single Sn atom adsorbed on the Cl-passivated Si(100)-2×1 surface with one Cl per dimer atom / transition-state theory on PBEsol with r2SCAN+rVV10's prefactor (remark: the same calculation in r2SCAN+rVV10 missed its lab check on barriers; the adatom is metastable, as it's lower once it enters or rearranges the surface) / rate constant k_hop(25 °C) per path, second easiest direction 1.5e-05 s⁻¹ / rate constant k_hop(100 °C) per path, second easiest direction 0.039 s⁻¹ / rate constant k_hop(250 °C) per path, second easiest direction 320 s⁻¹ / rate constant k_hop(400 °C) per path, second easiest direction 46000 s⁻¹